{"compound": "(101)-oriented tetragonal VIr surface", "method": "r2SCAN", "surface energy [J/m2]": 2.44}